DFT results

Task: estimate the PBEsol result for Hf0.5Zr0.5O2 in the tetragonal P42/nmc structure with Er replacing 6.25% of the cations, charge-balanced by vacancies on 1.56% of the O sites (clamped to the polar phase's (001) plane at -2% biaxial strain, in its own lowest orientation, one quasi-random Hf15Zr15Er2O63 cell) (remark: not checked against measurements; 4f levels left out).
Answer: computed band-gap energy (counting any defect levels) 4.00 eV

Task: estimate the r2SCAN+rVV10 result for the (10-10)-oriented 180° domain wall in ZnO with the wurtzite structure (the zigzag inversion boundary IDB*, at +2% biaxial strain across the polar axis) (remark: not checked against measurements; small changes of the gap are unreliable).
Answer: computed band-gap energy (of a single domain, on the supercell's k-mesh) 1.23 eV, computed band-gap energy (with the walls, on the supercell's k-mesh) 1.22 eV, valence-band edge shift with respect to the single domain 0.03 eV and conduction band offset relative to a single domain 0.02 eV